Simulation summary

Crystal  Space group  Method  Remark  Result
rhombohedral Sn4AuIr2  R-3m  r2SCAN  -  shear modulus 38.9 GPa; Young modulus 105 GPa; Poisson coefficient 0.36; density 11.8 g/cm3; bulk modulus (K) 121 GPa; universal anisotropy 0.51
rhombohedral BiY3K4O8  R-3m  r2SCAN  -  E_form -2.61 eV/atom
monoclinic FeCo7Ca4Sr4O24  Cm  r2SCAN+U  -  occupation n_3d per Co atom 6.8; DOS-weighted average of E − E_F over occupied Co 3d states -5.10 eV; occupation n_3d per Fe atom 5.6; DOS-weighted average of E − E_F over occupied Fe 3d states -5.81 eV; occupation n_2p per O atom 5.1; DOS-weighted average of E − E_F over occupied O 2p states -2.66 eV
monoclinic Cu2Te3  C2/m  r2SCAN+rVV10  -  occupation n_3d per Cu atom 9.7; DOS-weighted average of E − E_F over occupied Cu 3d states -3.11 eV; occupation n_5s per Te atom 1.9; DOS-weighted average of E − E_F over occupied Te 5s states -11.62 eV; occupation n_5p per Te atom 4.3; DOS-weighted average of E − E_F over occupied Te 5p states -3.43 eV
PdCuAg2  P4/mmm  r2SCAN  -  bare plasma frequency ω_pl 7.19 eV; rms band velocity at the Fermi level 9.64 ×10⁵ m/s; resistivity–mean free path product (ρλ) 10.3 ×10⁻¹⁶ Ω m²; minimum plasma frequency 6.93 eV; max. plasma freq. 7.32 eV; ρ × λ (best axis) 10.1 ×10⁻¹⁶ Ω m²
YRuSn  Pnma  r2SCAN  -  electronic density of states N(E_F) with SO coupling 0.62 per eV per atom
monoclinic NbMnLaCaO6  Pc  r2SCAN+U  -  hole effective mass at 10° from the normal to the bc plane 5.2 m_0
monoclinic Ga4MnMgSe8  C2  r2SCAN+rVV10  -  hull distance 0.0 meV/atom; cohesive energy (E_coh) 3.64 eV/atom; density 4.72 g/cm3
Sm2PdGa12  P4/nbm  r2SCAN  4f levels left out  calculated band gap 0.00 eV
monoclinic FeAsP  P2/m  r2SCAN shifted to the HSE06 gap  -  long-wavelength refractive index 3.97; ε_∞ 15.8; optical constant n at 589 nm 4.74; birefringence in the long-wavelength limit 0.258; birefringence Δn at 589 nm 0.704; direct absorption edge (α = 1 μm⁻¹) 1.74 eV
triclinic Fe5SbP6O24  P1  r2SCAN+U  -  E_form -2.16 eV/atom
HfCuAl2  P4/mmm  r2SCAN  -  V/N 15.8 A^3/atom